Simulation summary

At the r2SCAN+rVV10 level, monoclinic K3Nb2S11 in C2/c, #15 shows an electron density-of-states effective mass of 4.4 m0, an effective density of states in the conduction band at 300 K of 2.3e+20 per cm³, a spacing of the two lowest CBs of 0.00 eV, a valence-band hole effective mass of 24 m0, a hole density-of-states effective mass of 8.3 m0 and a 300 K effective density of valence-band states N_V of 6.1e+20 per cm³.

At the r2SCAN shifted to the HSE06 gap with spin–orbit coupling level, BaSr2UO6 in Pc shows a lowest photon energy with direct absorption coefficient α_dir ≥ 1 μm⁻¹ of 4.00 eV, a calculated absorption threshold measured from the band-gap energy of 0.16 eV, a lowest photon energy with direct absorption coefficient α_dir ≥ 10 μm⁻¹ of 5.44 eV, an optical absorption coefficient for vertical transitions at a wavelength of 589 nm of 0.00 per μm and a limiting efficiency of a 0.5-micrometre-thick solar cell based on the direct absorption spectrum of 0.1 %.

At the HSE level, tetragonal SrHfN2 in I-42d, #122 shows a calculated smallest valence-to-conduction band separation at the same k-point of 3.30 eV, a calculated electronic band gap E_g with SOC included of 3.17 eV and a calculated E_g^dir (with SOC) of 3.25 eV.

At the r²SCAN level, tetragonal Y5Mg4Al4 in I4/m, #87 shows an unscreened Drude plasma energy of 2.20 eV, a lowest unscreened intraband plasma energy over electric-field directions of 2.13 eV, a lowest plasmon frequency of 12.64 eV, a quasi-static Q_LSPR (−ε_1/ε_2) at 633 nm of 0.24, a solar absorptance of an opaque sample of 40 % and a visible light transmittance of a 10 nm film of 30 %.

At the HSE level, monoclinic RbZnTiCl6 in C2, #5 shows a largest sphere-integrated Ti moment magnitude of 0.83 Bohr magnetons.

According to HSE, monoclinic Rb3YU2Te6 in C2/m, #12 has a smallest principal electron effective mass of 0.37 m0, a largest eigenvalue of the electron effective-mass tensor of 0.70 m0, an electron density-of-states effective mass of 0.77 m0, an effective density of states in the conduction band at 300 K of 1.7e+19 per cm³, a valence-band hole effective mass of 5.1 m0 and a minimum hole effective mass over all directions of 3.4 m0.

According to r2SCAN+rVV10, triclinic C15H13IN2OS in P-1, #2 has an electron effective mass of 5.10 m0.

At the r2SCAN+rVV10 level, orthorhombic CsHoZnSe3 in Cmcm, #63 shows a Cs-site V_zz of 5.87 ×10²¹ V/m², a η_Q(Cs) of 0.43, a size of the Cs NMR quadrupolar coupling C_Q of 0.487 MHz, a maximum cesium nuclear quadrupole resonance (NQR) frequency of 0.102 MHz, a Zn-site V_zz of -3.73 ×10²¹ V/m² and a η_Q(Zn) of 0.20.

According to r²SCAN, trigonal RbK2LuV2O8 in P-3m1, #164 has an energy separation between the two highest valence bands of 0.00 eV.

According to HSE, monoclinic Ba2UAs3 in C2/m, #12 has a calculated smallest valence-to-conduction band separation at the same k-point of 1.05 eV.

According to r²SCAN, monoclinic Mg4Pd2Au3 in C2/m, #12 (remark: metallic, and in good metals electrons carry most of the heat) has a Pugh ratio (K/G) of 2.72, a speed of sound (longitudinal) of 3.97 km s⁻¹, a transverse wave speed c_T of 1.97 km s⁻¹, a mean sound speed of 2.22 km s⁻¹, a Debye characteristic temperature of 258 K and a κ_ph,min of 0.68 W/(m K).

According to r²SCAN, orthorhombic Cu2Mn2O7 in Fdd2, #43 has a Curie–Weiss temperature of -301 K.

At the r2SCAN with spin–orbit coupling level, orthorhombic Li2BaPH in Cmcm, #63 shows a SOC-corrected r2SCAN band gap of 1.64 eV.

According to r²SCAN, hexagonal BaLaZn4 in P6/mmm, #191 has a compression modulus of 40 GPa.

According to r2SCAN+rVV10, monoclinic KGa2PaBr8 in P2/m, #10 has a mean atomic volume of 37 A^3/atom.

According to r2SCAN with spin–orbit coupling, RbK2CoH6 in Fm-3m has a VB split-off energy of 0.10 eV, a spin splitting ΔE_VB of 0.00 meV, a linear spin-splitting coefficient for holes of 0.00 eV Å, a conduction-band spin splitting of 0.00 meV and a spin-splitting coefficient α_CB of 0.00 eV Å.

At the r²SCAN level, orthorhombic YbRhIn in Pnma, #62 shows an orbital-resolved DOS at E_F for Yb 5d (eV⁻¹ per Yb atom) of 0.35, an orbital-resolved DOS at E_F for Yb 4f (eV⁻¹ per Yb atom) of 1.38, an orbital-resolved DOS at E_F for Rh 4d (eV⁻¹ per Rh atom) of 0.50, an orbital-resolved DOS at E_F for In 5s (eV⁻¹ per In atom) of 0.054 and an orbital-resolved DOS at E_F for In 5p (eV⁻¹ per In atom) of 0.45.

According to r²SCAN, monoclinic CaMnO2Cl in C2/m, #12 has an average spin moment m_s per Mn site including the moments it induces of 3.93 Bohr magnetons.

At the r²SCAN level, rhombohedral NiIrPt2 in R3m, #160 (remark: metallic, and in good metals electrons carry most of the heat) shows a Pugh ratio (K/G) of 2.48, a speed of sound (longitudinal) of 4.64 km s⁻¹, a transverse wave speed c_T of 2.38 km s⁻¹, a mean sound speed of 2.66 km s⁻¹, a Debye characteristic temperature of 329 K and a κ_ph,min of 0.90 W/(m K).

According to r²SCAN, monoclinic Sr2Au6ZnGe in C2/m, #12 has an unscreened Drude plasma energy of 3.97 eV, a lowest unscreened intraband plasma energy over electric-field directions of 3.11 eV, a quasi-static Q_LSPR (−ε_1/ε_2) at 633 nm of 0.75, a solar absorptance of an opaque sample of 33 %, a visible light transmittance of a 10 nm film of 33 % and a width of the hyperbolic region of 0.00 eV.

According to r²SCAN, CoGa2S4 in I-42m has an electron effective mass of 3.00 m0.

According to r2SCAN+rVV10, orthorhombic KPdPuSe3 in Cmcm, #63 has an absolute local spin moment on Pd including SOC of 0.27 Bohr magnetons and an absolute local spin moment on Pu including SOC of 4.09 Bohr magnetons.

At the r²SCAN level, hexagonal V4GaAlN2 in P-6m2, #187 shows a number of 3d electrons per vanadium atom in filled states of 3.8, an occupied V 3d band center relative to the Fermi level of -2.58 eV, a number of 4s electrons per gallium atom in filled states of 1.1, an occupied Ga 4s band center relative to the Fermi level of -6.90 eV, a number of 4p electrons per gallium atom in filled states of 2.3 and an occupied Ga 4p band center relative to the Fermi level of -3.81 eV.

At the r²SCAN level, orthorhombic LaMgAuZn2 in Imm2, #44 shows a density of states at the Fermi level with spin-orbit coupling of 0.57 per eV per atom.

At the r²SCAN level, tetragonal LaMg2PtGe in I4mm, #107 shows a La-site V_zz of 13.0 ×10²¹ V/m², a η_Q(La) of 0.00, a size of the La NMR quadrupolar coupling C_Q of 64.9 MHz, a maximum lanthanum nuclear quadrupole resonance (NQR) frequency of 13.9 MHz, a Mg-site V_zz of 0.96 ×10²¹ V/m² and a η_Q(Mg) of 0.36.

According to r²SCAN, tetragonal AgMnOTe in P4/nmm, #129 has a volume scaling exponent of the magnetic moment of 0.21 and an incompressibility K of 56.6 GPa.

According to r2SCAN+rVV10, triclinic C11H24BrNO2 in P-1, #2 has a second-order elastic constant C11 of 20.0 GPa, a second-order elastic constant C12 of 12.5 GPa, a second-order elastic constant C13 of 7.1 GPa, a second-order elastic constant C22 of 18.5 GPa, a second-order elastic constant C23 of 5.4 GPa and a second-order elastic constant C33 of 20.9 GPa.

At the r²SCAN level, orthorhombic MgRuZn in Imma, #74 shows a Ru–Ru nearest-neighbor distance of 2.52 Å, a Zn–Zn nearest-neighbor distance of 2.52 Å and a Mg–Zn nearest-neighbor distance of 2.95 Å.

At the r2SCAN+rVV10 level, monoclinic RbLiYCl5 in C2/c, #15 shows an electron density-of-states effective mass of 3.3 m0, an effective density of states in the conduction band at 300 K of 1.5e+20 per cm³, a spacing of the two lowest CBs of 0.13 eV, a valence-band hole effective mass of 7.1 m0, a hole density-of-states effective mass of 8.0 m0 and a 300 K effective density of valence-band states N_V of 5.7e+20 per cm³.

At the r²SCAN level, monoclinic TaNb3V4O20 in Pm, #6 shows an electron effective mass of 0.80 m0.

At the r²SCAN level, triclinic Ba4Sr5Ca3 in P-1, #2 shows a volume scaling exponent of the magnetic moment of -0.06 and an incompressibility K of 11.4 GPa.

At the r2SCAN+rVV10 level, monoclinic SnGe2Se3 in P21/m, #11 shows a Sn-site V_zz of -11.2 ×10²¹ V/m² and a η_Q(Sn) of 0.62.